Calculated properties

Q: What does PBEsol give for P substituting for Si at the Σ5 (310)[001] symmetric tilt grain boundary in fluorite CoSi2 (1.12 solute atoms/nm²) (remark: not checked against measurements; a lower structure may exist)?
A: The energy of segregation from the same kind of site in bulk CoSi2 to the most stable site (negative if bound) is -0.55 eV.